| compound | symmetry | case | method | remark | result |
|---|---|---|---|---|---|
| sphalerite (ZnS) | - | under biaxial strain of -2% in the (001) plane | PET-OMAD-S (machine-learned potential) | - | energy relative to the unstrained cell 4.520 meV/atom; mean in-plane stress, positive in tension -1.925 GPa |
| MnO | R-3m | -1.5% biaxial strain in the (0001) plane, other dimensions held | rigid-ion Morse (force field) | doubtful | energy relative to the unstrained cell 4.915 meV/atom; mean in-plane stress, positive in tension -4.969 GPa |
| ordered In0.8Ga0.2P0.2Sb0.8 | Cm | under biaxial strain of +2% in the (010) plane | PBE | - | energy relative to the unstrained cell 6.312 meV/atom; mean in-plane stress, positive in tension 1.664 GPa |
| Tl2TeCl6 | Fm-3m | uniaxial ε_[001] = +2%, ε_⊥ = 0 | PET-MAD-S 1.6 (machine-learned potential) | - | energy relative to the unstrained cell 0.898 meV/atom; uniaxial stress, positive in tension 0.491 GPa |
| ruthenium cobalt nickel silicide (RuCo2NiSi8) | P2/m | under biaxial strain of +1% in the (001) plane | GFN1-xTB (tight binding) | - | energy relative to the unstrained cell 1.192 meV/atom; mean in-plane stress, positive in tension 1.466 GPa |
| barium titanium tin oxide (Ba2TiSnO6) | P4mm | uniaxial strain ∥ [110]: -1.5% | PBEsol | - | energy relative to the unstrained cell 2.414 meV/atom; uniaxial stress, positive in tension -3.725 GPa |
| sodium silver chloride (NaAgCl2) | P-3m1 | under biaxial strain of -1.5% in the (0001) plane | LDA | - | energy relative to the unstrained cell 1.020 meV/atom; mean in-plane stress, positive in tension -0.508 GPa |
| lithium osmium oxide (LiOsO3) | R-3c | under biaxial strain of +3% in the (10-10) plane | PET-MAD-S 1.6 (machine-learned potential) | - | energy relative to the unstrained cell 14.16 meV/atom; mean in-plane stress, positive in tension 7.739 GPa |
| Al2PSb | R3m | -0.8% biaxial strain in the (11-20) plane | PET-OMAD-S (machine-learned potential) | - | energy relative to the unstrained cell 1.153 meV/atom; mean in-plane stress, positive in tension -0.968 GPa |
| calcium fluoride (CaF2) | Fm-3m | uniaxial strain ∥ [001]: +1% | PET-OMat-S (machine-learned potential) | - | energy relative to the unstrained cell 0.607 meV/atom; uniaxial stress, positive in tension 1.380 GPa |
| zinc-blende ZnSe | F-43m | -0.5% biaxial strain in the (001) plane | PET-OMat-S (machine-learned potential) | - | energy relative to the unstrained cell 0.280 meV/atom; mean in-plane stress, positive in tension -0.378 GPa |
| theta-Al2O3 | C2/m | uniaxial ε_[010] = +4.5%, ε_⊥ = 0 | PBE | - | energy relative to the unstrained cell 21.17 meV/atom; uniaxial stress, positive in tension 15.26 GPa |